Computed values

[DFT-PBEsol] manganese bismuthide (MnBi) (P63/mmc, #194), external pressure of 6 GPa: maximum local spin moment = 3.080 μB; vs observed: MnBi (low-temperature phase, NiAs type, P63/mmc) at ambient pressure: ordered moment 4 μB (for Mn, 10 K, neutron diffraction)
[DFT-PBEsol] Cu2NiSnS4 (I-4), -1.5% biaxial strain in the (001) plane: a-axis length = 5.176 Å, unit-cell parameter c = 10.88 Å, ρ_calc = 4.930 g cm⁻³, average nearest-neighbor distance = 2.230 Å, shortest Cu–neighbor distance in the first coordination shell = 2.252 Å, longest Cu bond length in the first coordination shell = 2.256 Å
[DFT-PBE] RuCo3Si8 (Cmmm): enthalpy of formation = -0.37 eV per atom
[DFT (LDA)] AlGa4In3Sb8 (R3m, #160) (remark: doubtful): elastic constant C44 = 21.42 GPa, polycrystalline Poisson's ratio ν (Hill average) = 0.333, calculated Vickers hardness (empirical relation) = 2.920 GPa, longitudinal wave velocity of the polycrystalline aggregate = 3.702 km s⁻¹, transverse wave speed cT in a polycrystalline solid = 1.854 km s⁻¹, Debye characteristic temperature from elastic data = 199.3 K
[DFT-PBEsol] Co4NiSi10 (R-3m), +3% biaxial strain in the (0001) plane, other dimensions held: near-Fermi-level density of states (DOS, window half-width ≈ 0.4 eV) = 0.316 states/eV per atom, energy difference ΔE with respect to the unstrained lattice = 29.11 meV atom⁻¹, mean in-plane stress (negative in compression) = 11.63 GPa
[DFT-PBE] ReS2Se2W (P-6m2, #187) (remark: doubtful: it includes the strain energy of another functional's geometry): enthalpy of formation = -0.41 eV per atom
[DFT-PBE] AgIn2 (R3m), -1.5% uniaxial strain along [11-20]: mean lateral strain ε_lat = 0.711 %
[DFT-PBEsol] CoFeLa2O6 (P-1, #2): net spin moment = 0.50 Bohr magnetons per atom
[DFT-r2SCAN] AlAsIn2Sb2 (Imm2, #44), +1.2% biaxial strain parallel to (100): computed direct band gap = 0.217 eV
[PET-MAD-S 1.6 (machine-learned potential)] tantalum monoarsenide (TaAs) (I41md, #109): lowest optical phonon frequency at Γ (imaginary shown as negative) = 116.8 cm-1
[GFN1-xTB (tight binding)] As2Ga3P (P3m1, #156), (0001) plane strained biaxially by +1.5%, remaining dimensions unchanged (remark: without LO-TO splitting): highest-frequency Γ mode without LO–TO splitting = 303 cm-1
[PW91] Ge3O8Si (P2/m, #10), (100) plane strained biaxially by +2%, remaining dimensions unchanged: electron effective mass = 0.22 m0
[PET-MAD-S 1.6 (machine-learned potential)] Mo2W3 (C2/m, #12), shear strain of +3% between the [001] and [010] directions: energy difference ΔE with respect to the unstrained lattice = 4.832 meV atom⁻¹, stress in shear = 3.291 GPa
[DFT-PBE] C, sheet: vacuum work function = 4.21 eV
[DFT-HSE06] Sc5AlN6 (C2/m): computed direct band gap = 1.502 eV
[PET-MAD-S 1.6 (machine-learned potential)] Al3GaO6 (Cm, #8), (010) plane strained biaxially by -4.5%, remaining dimensions unchanged: lowest optical phonon frequency at Γ (imaginary shown as negative) = 167.1 cm-1